Calculated properties

According to r2SCAN, neutral antisite copper on the tellurium sublattice (Cu_Te) (next to 3 Cu and 1 W) in Cu₆NbWTe₈ (copper niobium tungsten telluride) [P4̄m2] (32-atom cell, from the pure elements) has a formation energy of 2.8 eV.